First-principles data

r²SCAN gives V12CoAl3 [Pmmm] a worst-axis resistivity scaling figure of merit ρ0 × λ of 19.2 ×10⁻¹⁶ Ω m².